Simulation summary

HSE06 gives tetragonal CaTaNbRu₃ (I4/mmm) a V/N of 17.1 Å3/atom.
SCAN+rVV10 gives Sn at the In position (SnIn) (site 2 of 2) in orthorhombic In₃Al₃B₂N₈ (Cmm2) (1 in 6) a net spin magnetisation per cell of 1 μB and a largest on-site spin moment of 0.109 μB.
r2SCAN predicts that a (101̄0)-oriented anti-NiAs-type rhodium monoboride surface (11.6 Å film) has a surface formation energy of 2.54 J/m².
vdW-DF-cx predicts that a (111)-oriented cubic MnIr₃ surface (Pm3̄m) (6.5 Å film) has a net magnetic moment μ of 0.69 Bohr magnetons per atom.
LDA gives the (001) surface of WMo2Ge6 (Fmmm) (14.0 Å film) a near-Fermi-level density of states (DOS, window half-width ≈ 0.2 eV) of 0.625 states/eV per atom.
HSE06 gives a (110)-oriented cubic Rh₂CuAl surface (Fm3̄m) (4.2 Å film) (remark: doubtful) a near-Fermi-level density of states (DOS, window half-width ≈ 0.2 eV) of 0.459 states/eV per atom.
r²SCAN+D3(BJ)-ATM gives N substituting for O (4-fold site) in SrAuO2 (C2/m) (1 in 12) a net spin magnetisation per cell of 1 μB and a largest on-site spin moment of 0.599 μB.
PET-OMat-S (machine-learned potential) predicts that a (100)-oriented monoclinic SrZn₂Sn₂ surface (P2₁/m) (14.0 Å film) has a surface formation energy of 0.48 J/m².
r²SCAN+SOC predicts that hexagonal Y₃Au₅ (P6̄2m) (remark: doubtful: it includes the strain energy of another functional's geometry) has a heat of formation of -0.92 eV per atom.
BEEF-vdW predicts that a neutral Ti vacancy (next to 2 C and 4 N) in Ti2NbC2N (I4mm) (30-atom cell, from the pure elements) (remark: doubtful: it includes the strain energy of another functional's geometry) has a formation energy E_f of 4.21 eV.
LDA predicts that Au at the Ge position (AuGe) in hexagonal germanium diiodide (P6₃mc) (1 in 8) (remark: doubtful: it includes the strain energy of another functional's geometry) has an energy of substitution of 1.50 eV.
HSE06 gives S at the Se position (SSe) in rhombohedral ordered MgSe₀.₅Te₀.₅ (R3m) (1 in 16) a calculated maximum gap around the Fermi energy of 2.586 eV and a calculated HOMO-LUMO gap of 2.586 eV.
HSE06 predicts that monoclinic Mg₂Zn₅O₇ (Cm) has an a of 14.02 Å, a cell parameter along the b axis of 3.237 Å and a c-axis length of 7.904 Å.
N12 gives a (110)-oriented tetragonal Ti₄MoIr₅ surface (P4/mmm) (8.1 Å film) a near-Fermi-level density of states (DOS, window half-width ≈ 0.2 eV) of 0.962 states/eV per atom.
HSE06 gives triclinic Zn₄Al₃InN₄O₄ (P1) (remark: doubtful: it includes the strain energy of another functional's geometry) an excess enthalpy over a mechanical mixture of Pca21 ZnAlNO and Pca21 ZnInNO of 15.51 meV atom⁻¹.
PBEsol gives a (101̄1)-oriented rhombohedral V₄W surface (R3̄m) (10.6 Å film) a surface formation energy of 3.09 J/m².